transition-state theory on r2SCAN+rVV10 gives a single In adatom on monolayer 1T-HfS2 (remark: this method missed its lab check on barriers; may depend on the cell and k-mesh) an adatom hop rate per path along the easy diffusion direction at 25 °C of 1.8e+10 s⁻¹ and an adatom hop rate per path along the easy diffusion direction at 100 °C of 4.1e+10 s⁻¹.
transition-state theory on r2SCAN+rVV10 with PBEsol's prefactor predicts that an O adatom on V(110) (remark: this method missed its lab check on barriers; the slab's magnetism may be an artefact) has an adatom hop rate per path along the easy diffusion direction at 25 °C of 1700 s⁻¹, an adatom hop rate per path along the easy diffusion direction at 100 °C of 150000 s⁻¹, an adatom hop rate per path along the easy diffusion direction at 250 °C of 2.4e+07 s⁻¹ and an adatom hop rate per path along the easy diffusion direction at 400 °C of 4.1e+08 s⁻¹.
transition-state theory on r2SCAN+rVV10 predicts that a single Zr adatom on monolayer h-BN (remark: this method missed its lab check on barriers) has an adatom hop rate per path along the easy diffusion direction at 25 °C of 5.2e+08 s⁻¹, an adatom hop rate per path along the easy diffusion direction at 100 °C of 3e+09 s⁻¹, an adatom hop rate per path along the easy diffusion direction at 250 °C of 2.1e+10 s⁻¹ and an adatom hop rate per path along the easy diffusion direction at 400 °C of 6.4e+10 s⁻¹.
transition-state theory on r2SCAN+rVV10 with rev-vdW-DF2's prefactor gives one Au adatom on a θ-TaN(0001) slab whose next N layer is wholly NH (remark: this method missed its lab check on barriers; the program warned about an electronic state; the slab's magnetism may be an artefact; an idealized termination; only a scale, as the barrier is under 3 kT) an adatom hop rate per path along the easy diffusion direction at 25 °C of 2.8e+11 s⁻¹, an adatom hop rate per path along the easy diffusion direction at 100 °C of 3.2e+11 s⁻¹, an adatom hop rate per path along the easy diffusion direction at 250 °C of 3.6e+11 s⁻¹ and an adatom hop rate per path along the easy diffusion direction at 400 °C of 3.9e+11 s⁻¹.
transition-state theory on PBEsol with r2SCAN+rVV10's prefactor predicts that a single Na adatom on graphene (remark: the same calculation in r2SCAN+rVV10 missed its lab check on barriers; only a scale, as the barrier is under 3 kT) has an adatom hop rate per path along the easy diffusion direction at 250 °C of 8.2e+11 s⁻¹ and an adatom hop rate per path along the easy diffusion direction at 400 °C of 1.4e+12 s⁻¹.
transition-state theory on RPBE with PBEsol's prefactor gives a single Co adatom on a 1-ML pseudomorphic Ru overlayer on Rh(111) (remark: not checked against measurements; the added element's arrangement is assumed) an adatom hop rate per path along the easy diffusion direction at 25 °C of 3.9e+08 s⁻¹, an adatom hop rate per path along the easy diffusion direction at 100 °C of 2.4e+09 s⁻¹, an adatom hop rate per path along the easy diffusion direction at 250 °C of 1.9e+10 s⁻¹ and an adatom hop rate per path along the easy diffusion direction at 400 °C of 5.8e+10 s⁻¹.
transition-state theory on PBEsol with r2SCAN+rVV10's prefactor predicts that a Na adatom on Al(100) (remark: the same calculation in r2SCAN+rVV10 missed its lab check on barriers) has an adatom hop rate per path along the easy diffusion direction at 25 °C of 1.2e+10 s⁻¹ and an adatom hop rate per path along the easy diffusion direction at 100 °C of 3.6e+10 s⁻¹.
transition-state theory on PBEsol with r2SCAN+rVV10's prefactor predicts that a single Au adatom on 3% biaxially tensile-strained Cu(100) (remark: not checked against measurements) has an adatom hop rate per path along the easy diffusion direction at 25 °C of 8.0 s⁻¹, an adatom hop rate per path along the easy diffusion direction at 100 °C of 1600 s⁻¹, an adatom hop rate per path along the easy diffusion direction at 250 °C of 650000 s⁻¹ and an adatom hop rate per path along the easy diffusion direction at 400 °C of 1.8e+07 s⁻¹.
transition-state theory on RPBE with r2SCAN+rVV10's prefactor predicts that a V adatom on Ir(100) (remark: the same calculation in r2SCAN+rVV10 missed its lab check on barriers) has an adatom hop rate per path along the easy diffusion direction at 25 °C of 6.2e-05 s⁻¹, an adatom hop rate per path along the easy diffusion direction at 100 °C of 0.16 s⁻¹, an adatom hop rate per path along the easy diffusion direction at 250 °C of 1200 s⁻¹ and an adatom hop rate per path along the easy diffusion direction at 400 °C of 170000 s⁻¹.
transition-state theory on r2SCAN+rVV10 predicts that a Ga adatom on Ta(110) (remark: this method missed its lab check on barriers) has an adatom hop rate per path along the easy diffusion direction at 25 °C of 530000 s⁻¹, an adatom hop rate per path along the easy diffusion direction at 100 °C of 1.3e+07 s⁻¹, an adatom hop rate per path along the easy diffusion direction at 250 °C of 4.6e+08 s⁻¹ and an adatom hop rate per path along the easy diffusion direction at 400 °C of 3.4e+09 s⁻¹.
transition-state theory on PBEsol with r2SCAN+rVV10's prefactor gives an Al adatom on Nb(100) (remark: the same calculation in r2SCAN+rVV10 missed its lab check on barriers) an adatom hop rate per path along the easy diffusion direction at 25 °C of 2.9e-07 s⁻¹, an adatom hop rate per path along the easy diffusion direction at 100 °C of 0.0023 s⁻¹, an adatom hop rate per path along the easy diffusion direction at 250 °C of 63 s⁻¹ and an adatom hop rate per path along the easy diffusion direction at 400 °C of 18000 s⁻¹.
transition-state theory on r2SCAN+rVV10 with PBEsol's prefactor predicts that an Ir adatom on Pd(111) (remark: this method missed its lab check on barriers; the slab's magnetism may be an artefact; only a scale, as the barrier is under 3 kT) has an adatom hop rate per path along the easy diffusion direction at 250 °C of 1.5e+11 s⁻¹ and an adatom hop rate per path along the easy diffusion direction at 400 °C of 2.8e+11 s⁻¹.
transition-state theory on RPBE with PBEsol's prefactor predicts that a Pd adatom on Ti(0001) (remark: the same calculation in r2SCAN+rVV10 missed its lab check on barriers) has an adatom hop rate per path along the easy diffusion direction at 25 °C of 2.4e+09 s⁻¹, an adatom hop rate per path along the easy diffusion direction at 100 °C of 9.6e+09 s⁻¹, an adatom hop rate per path along the easy diffusion direction at 250 °C of 4.7e+10 s⁻¹ and an adatom hop rate per path along the easy diffusion direction at 400 °C of 1.1e+11 s⁻¹.
transition-state theory on r2SCAN+rVV10 predicts that a Pt adatom on Au(111) (remark: this method missed its lab check on barriers; only a scale, as the barrier is under 3 kT) has an adatom hop rate per path along the easy diffusion direction at 400 °C of 1.2e+11 s⁻¹.
transition-state theory on RPBE predicts that an Os adatom on Fe(100) (remark: the same calculation in r2SCAN+rVV10 missed its lab check on barriers) has an adatom hop rate per path along the easy diffusion direction at 25 °C of 4.1e-05 s⁻¹, an adatom hop rate per path along the easy diffusion direction at 100 °C of 0.10 s⁻¹, an adatom hop rate per path along the easy diffusion direction at 250 °C of 730 s⁻¹ and an adatom hop rate per path along the easy diffusion direction at 400 °C of 100000 s⁻¹.
transition-state theory on r2SCAN+rVV10 gives an isolated Al adatom on a 1T-PtSe<sub>2</sub> monolayer (remark: this method missed its lab check on barriers; may depend on the cell and k-mesh) an adatom hop rate per path along the easy diffusion direction at 25 °C of 1.9e+07 s⁻¹, an adatom hop rate per path along the easy diffusion direction at 100 °C of 2.4e+08 s⁻¹, an adatom hop rate per path along the easy diffusion direction at 250 °C of 4.3e+09 s⁻¹ and an adatom hop rate per path along the easy diffusion direction at 400 °C of 2.1e+10 s⁻¹.
transition-state theory on r2SCAN+rVV10 gives Ga_1 on clean InP(110) (remark: this method missed its lab check on barriers) an adatom hop rate per path along the easy diffusion direction at 25 °C of 2.7e+09 s⁻¹, an adatom hop rate per path along the easy diffusion direction at 100 °C of 1e+10 s⁻¹ and an adatom hop rate per path along the easy diffusion direction at 250 °C of 4.5e+10 s⁻¹.
transition-state theory on RPBE with PBEsol's prefactor predicts that a single Mo adatom on one layer of pseudomorphic Ru on Pt(111) (remark: not checked against measurements; the added element's arrangement is assumed) has an adatom hop rate per path along the easy diffusion direction at 25 °C of 2.3e+06 s⁻¹, an adatom hop rate per path along the easy diffusion direction at 100 °C of 3.7e+07 s⁻¹, an adatom hop rate per path along the easy diffusion direction at 250 °C of 9e+08 s⁻¹ and an adatom hop rate per path along the easy diffusion direction at 400 °C of 5.3e+09 s⁻¹.
transition-state theory on rev-vdW-DF2 with r2SCAN+rVV10's prefactor gives a single Zr adatom on bare MgO(100) (remark: the same calculation in r2SCAN+rVV10 missed its lab check on barriers; functionals disagree on its spin) an adatom hop rate per path along the easy diffusion direction at 25 °C of 17 s⁻¹, an adatom hop rate per path along the easy diffusion direction at 100 °C of 2900 s⁻¹, an adatom hop rate per path along the easy diffusion direction at 250 °C of 1e+06 s⁻¹ and an adatom hop rate per path along the easy diffusion direction at 400 °C of 2.6e+07 s⁻¹.
transition-state theory on rev-vdW-DF2 with r2SCAN+rVV10's prefactor predicts that Zr_1 on clean TaC(100) (remark: the same calculation in r2SCAN+rVV10 missed its lab check on barriers; only a scale, as the barrier is under 3 kT) has an adatom hop rate per path along the easy diffusion direction at 250 °C of 9.6e+10 s⁻¹ and an adatom hop rate per path along the easy diffusion direction at 400 °C of 1.7e+11 s⁻¹.
transition-state theory on PBEsol predicts that a Hf adatom on Mo(100) (remark: the same calculation in r2SCAN+rVV10 missed its lab check on barriers; probably depends on the cell's size) has an adatom hop rate per path along the easy diffusion direction at 25 °C of 6.8e-05 s⁻¹, an adatom hop rate per path along the easy diffusion direction at 100 °C of 0.14 s⁻¹, an adatom hop rate per path along the easy diffusion direction at 250 °C of 870 s⁻¹ and an adatom hop rate per path along the easy diffusion direction at 400 °C of 110000 s⁻¹.
transition-state theory on PBEsol gives a Pt adatom on Zr(0001) (remark: the same calculation in r2SCAN+rVV10 missed its lab check on barriers) an adatom hop rate per path along the easy diffusion direction at 25 °C of 5.4e+06 s⁻¹, an adatom hop rate per path along the easy diffusion direction at 100 °C of 7.4e+07 s⁻¹, an adatom hop rate per path along the easy diffusion direction at 250 °C of 1.5e+09 s⁻¹ and an adatom hop rate per path along the easy diffusion direction at 400 °C of 7.6e+09 s⁻¹.
transition-state theory on r2SCAN+rVV10 gives a single B adatom on bare WC(0001), ending in W (remark: this method missed its lab check on barriers) an adatom hop rate per path along the easy diffusion direction at 25 °C of 7.5e+09 s⁻¹, an adatom hop rate per path along the easy diffusion direction at 100 °C of 2.9e+10 s⁻¹, an adatom hop rate per path along the easy diffusion direction at 250 °C of 1.4e+11 s⁻¹ and an adatom hop rate per path along the easy diffusion direction at 400 °C of 3.3e+11 s⁻¹.
transition-state theory on r2SCAN+rVV10 with rev-vdW-DF2's prefactor predicts that a single Pb atom adsorbed on the bare (001) surface of W<sub>2</sub>N in the tetragonal β-Mo<sub>2</sub>N structure (remark: this method missed its lab check on barriers; the slab's magnetism may be an artefact; the surface is metastable, as it has a lower form) has an adatom hop rate per path along the easy diffusion direction at 25 °C of 3.1e-06 s⁻¹, an adatom hop rate per path along the easy diffusion direction at 100 °C of 0.012 s⁻¹, an adatom hop rate per path along the easy diffusion direction at 250 °C of 150 s⁻¹ and an adatom hop rate per path along the easy diffusion direction at 400 °C of 29000 s⁻¹.